First-principles data

With r²SCAN, we obtain for N on O's site in amorphous In-Zn oxide (In:Zn = 1:5) (charge 0, with N bonded to Zn at 2.01 Å, Zn at 2.03 Å, Zn at 2.05 Å, In at 2.27 Å) (remark: a learned potential made the glass) a Bader charge of that N of -1.24 e.
With rev-vdW-DF2, we obtain for the band of the antisymmetric Mo-F stretch of F bonded to Mo (mixed with the Mo-O stretch of OH bonded to Mo; bend of OH bonded to two Al; the higher in wavenumber of 2 such; one mode per cell) at the reacting site after the step O-MoF5* + H2O → O-MoF4(OH)* + HF (earlier: MoF6 binds at O-H and loses F as HF) on hydroxylated α-Al2O3(0001) slab bearing 15.3 bridging OH per square nanometer of surface (cell area 1.4 nm²) (remark: such values missed their lab check in r2SCAN+rVV10; the product may have lower forms; less sure, as it couples to atoms that were held) a harmonic wavenumber of 651 cm-1.
Calculations on the TiB2(0001)/w-GaN(0001)/TiB2(0001) junction in short circuit with B termination of both electrodes (8-cation-layer film, TiB2 electrodes (AlB2 structure) strained to the film's lattice, monodomain, sharp interfaces) with r2SCAN+rVV10 (remark: not checked against measurements) yield a lower principal strain of the electrode to fit the film (positive if tensile) of 5.2 % and a higher principal strain of the electrode to fit the film (positive if tensile) of 5.2 %.
Calculations on acetic acid adsorbed on amorphous Si2N2O with 1.7 NH2, 3.4 OH and 3.4 NH per nm² (intact molecule, surface coverage 0.85 nm^-2) with r2SCAN+rVV10 (remark: one small patch, and a learned potential made the glass; the surface is metastable, as it has a lower form) yield a deformation energy of the surface of 0.15 eV, a deformation energy of the adsorbate of 0.15 eV, an interaction energy of the deformed adsorbate and surface of -1.35 eV and a nonlocal dispersion term of the adsorption energy of -0.26 eV.
Calculations on gaseous TaMe4 (name: tetramethyltantalum) with ωB97X-D3(BJ) (remark: a structure keeps a stray imaginary mode) yield a zero-point energy of 3.706 eV.
Calculations on the dissociation step *CH3NH2 → *CH3 + *NH2 on the (111) facet of Al3Sc terminated by both Al and Sc with optB88-vdW//rev-vdW-DF2 (remark: the same calculation in rev-vdW-DF2 missed its lab check) yield an activation barrier from the adsorbed reactant of 1.81 eV and an energy of the transition state relative to the gas-phase reactant of 0.62 eV.
Calculations on the EI fragmentation Mg(NCO)2 + e⁻ → [NCO]⁺ + Mg(NCO) + 2e⁻ (gas phase) with B2GP-PLYP-D3(BJ)//ωB97X-D3(BJ) (remark: not checked against measurements) yield a thermochemical threshold energy at 0 K of 16.53 eV.
With transition-state theory on r2SCAN+rVV10, we obtain for the reaction O-H* + Hf(NMe2)4 → O-Hf(NMe2)3* + HNMe2 (Hf(NMe2)4 = tetrakis(dimethylamido)hafnium) at a full inhibitor layer of butylphosphonic acid (bound by BuPO3H2 + OH* → PC4H10O3* + H2O; 4.5 per nm²) on hydroxylated monoclinic ZrO2(-111) with 4.5 bridging OH nm⁻² (1.33 nm² supercell, gas pressure 10 Pa) (remark: not checked against measurements; from a constrained structure, not a true saddle; the final products' energy is unknown; the reference layer relaxed to a lower form; with estimated vibrations) a log10 of the net rate per site in s⁻¹, ignoring competing reactions (150 °C) of -130.2, a log10 of the net rate per site in s⁻¹, ignoring competing reactions (250 °C) of -106.9 and a log10 of the net rate per site in s⁻¹, ignoring competing reactions (350 °C) of -91.1.
With rev-vdW-DF2//r2SCAN+rVV10, we obtain for bis(dimethylamino)dimethylsilane adsorbed on amorphous TiO2 with 4.1×10¹⁴ OH/cm² (1.46 nm² supercell) (remark: not checked against measurements; one patch of a glass that a learned potential made) a molecular adsorption energy (negative if bound) of -1.15 eV.
Calculations on Cr on Ga's site in InGaZnO4 (space group P2/m) (with its cations ordered, in its lowest form at each charge) with r²SCAN (remark: the supercell may bias an open shell's anisotropy; not checked against measurements) yield a lowest principal value of the elastic dipole (positive if it expands the crystal) (charge 0) of -0.6 eV, a middle principal value of the elastic dipole (positive if it expands the crystal) (charge 0) of 0.0 eV and a highest principal value of the elastic dipole (positive if it expands the crystal) (charge 0) of 4.2 eV.
With r2SCAN + Landauer transport, we obtain for N solute at the Σ5(001) twist GB in bcc Mo (interstitial, 1.01 solute atoms/nm²) (remark: this method missed its lab check on pure metals' clean boundaries; may not be converged) a specific resistance added to the clean boundary's of 0.040 fΩ m², a specific resistance of 1.15 fΩ m², a mean electron reflection probability of 58.8 % and a Landauer conductance per area of 0.5096 ×10¹⁵ S/m².
With HSE, we obtain for wurtzite AlN with B on 8.33% of the cation sites and Lu on 8.33% of the cation sites (stress-free, one quasi-random Al40B4Lu4N48 cell) a static permittivity perpendicular to c (at fixed strain) of 8.84 and a static permittivity along c (at fixed strain) of 10.41.
Calculations on W(110) with adsorbed BCl with rev-vdW-DF2 yield a shortest bond from adsorbate B to surface W of 2.21 Å and a B-Cl bond length within the adsorbate of 1.77 Å.
With r²SCAN, we obtain for an O atom (bonded to 1 Ga and 3 Zn; to 4 Zn without the defect; 2.68 Å from the defect) at an O vacancy holding one H (charge -1; as H on metal; the missing O was bonded to 1 Ga and 3 Zn; nearest metals Ga at 1.5 Å, Zn at 1.7 Å, Zn at 1.8 Å, Zn at 2.0 Å and Ga at 3.3 Å) in a-GaZnO (Ga:Zn = 1:1) (remark: not checked against measurements; a learned potential made the glass; metals trap two of the electrons, and in HSE06 such forms are almost never as stable as charge +1; without the cell's charged background, about 0.2 eV higher per unit of positive charge; with the core hole its sign may differ) an initial-state O 1s binding-energy shift (relative to its element's mean in the defect-free film) of -0.28 eV and an initial-state O 1s binding-energy shift (relative to the same atom without the defect) of -0.07 eV.
Calculations on the Pt_Si defect in beta-Si3N4 (charge +1, spin 1/2, about Cs symmetry, nucleus: Pt with 4 N at 1.84 to 2.00 Å, part of the defect and with the most spin) with HSE (remark: transition-metal guests' couplings missed their lab check; the orbital term is left out, and may be large) yield an axial ¹⁹⁵Pt hyperfine coupling b (A∥ = a + 2b) of 212 MHz.
Calculations on Y on Si's site in diamond cubic Si (space group Fd-3m) (charge 0, spin 1/2, about C1 symmetry, nucleus: Si with 4 Si at 2.35 to 2.36 Å, 5.33 Å from the atom with the most spin) with HSE (remark: sensitive to the k-mesh; the isotropic part lacks core polarization) yield a principal ²⁹Si hyperfine value (smallest in size) of -24.5 MHz, a principal ²⁹Si hyperfine value (middle in size) of -24.8 MHz and a principal ²⁹Si hyperfine value (largest in size) of -35.3 MHz.